Task: estimate the r²SCAN+rVV10 result for OsAg2RbBr8 (P-1).
Answer: number of 4p electrons per bromine atom in filled states 5.4 and bromine 4p band centre (filled states only, Fermi level at zero) -2.72 eV

Task: estimate the r2SCAN result for Rh12Ti3Sc (P4/mmm).
Answer: number of 3d electrons per scandium atom in filled states 1.8, scandium 3d band centre (filled states only, Fermi level at zero) -2.49 eV, number of 3d electrons per titanium atom in filled states 2.7, titanium 3d band centre (filled states only, Fermi level at zero) -2.44 eV, number of 4d electrons per rhodium atom in filled states 8.2 and rhodium 4d band centre (filled states only, Fermi level at zero) -2.77 eV

Task: estimate the r²SCAN+rVV10 result for Cs2Ag2TiSe4 (C222).
Answer: number of 4p electrons per selenium atom in filled states 4.9 and Se 4p-band center vs. VBM (occupied states) -2.31 eV

Task: estimate the r²SCAN+rVV10 result for YLa2Tl3Se6 (C2/m).
Answer: number of 4d electrons per yttrium atom in filled states 1.7, number of 4p electrons per selenium atom in filled states 4.6 and Se 4p-band center vs. VBM (occupied states) -2.28 eV

Task: estimate the r²SCAN+rVV10 result for Au2Ba6HI3 (C2/m).
Answer: number of 5p electrons per iodine atom in filled states 5.7 and iodine 5p band centre (filled states only, Fermi level at zero) -5.00 eV

Q: What does r2SCAN give for FeHf6As2 (P-62m)?
A: The number of 5d electrons per hafnium atom in filled states is 3.1, the hafnium 5d band centre (filled states only, Fermi level at zero) is -2.07 eV, the number of 3d electrons per iron atom in filled states is 6.8, the iron 3d band centre (filled states only, Fermi level at zero) is -2.17 eV, the number of 4s electrons per arsenic atom in filled states is 1.5 and the arsenic 4s band centre (filled states only, Fermi level at zero) is -12.04 eV.

Q: What does r2SCAN give for PtAg2F8 (C2/m)?
A: The number of 4d electrons per silver atom in filled states is 9.3, the Ag 4d-band center vs. VBM (occupied states) is -2.40 eV, the number of 5d electrons per platinum atom in filled states is 7.3, the Pt 5d-band center vs. VBM (occupied states) is -3.48 eV, the number of 2p electrons per fluorine atom in filled states is 5.6 and the F 2p-band center vs. VBM (occupied states) is -3.61 eV.

Task: estimate the r2SCAN result for AlNiCoSc (F-43m).
Answer: number of 3p electrons per aluminum atom in filled states 2.7 and aluminum 3p band centre (filled states only, Fermi level at zero) -3.03 eV

Task: estimate the r2SCAN result for Sc6Si2Te3Se (C2/m).
Answer: number of 3d electrons per scandium atom in filled states 1.8, scandium 3d band centre (filled states only, Fermi level at zero) -2.64 eV, number of 3p electrons per silicon atom in filled states 3.4, silicon 3p band centre (filled states only, Fermi level at zero) -2.10 eV, number of 5s electrons per tellurium atom in filled states 1.7 and tellurium 5s band centre (filled states only, Fermi level at zero) -12.28 eV

Task: estimate the r²SCAN+rVV10 result for ZrSnSe3S (Pmn21).
Answer: number of 4d electrons per zirconium atom in filled states 2.6, number of 5s electrons per tin atom in filled states 1.2, tin 5s band centre (filled states only, Fermi level at zero) -7.85 eV, number of 5p electrons per tin atom in filled states 2.0, number of 4p electrons per selenium atom in filled states 4.5 and selenium 4p band centre (filled states only, Fermi level at zero) -2.11 eV

Task: estimate the r2SCAN result for Ni2LaPN (Cmcm).
Answer: number of 3p electrons per phosphorus atom in filled states 3.7, phosphorus 3p band centre (filled states only, Fermi level at zero) -4.71 eV, number of 2p electrons per nitrogen atom in filled states 4.0 and nitrogen 2p band centre (filled states only, Fermi level at zero) -2.92 eV

Task: estimate the r2SCAN result for MgHfPd2Ga2 (P-3m1).
Answer: number of 4p electrons per gallium atom in filled states 2.6 and gallium 4p band centre (filled states only, Fermi level at zero) -2.98 eV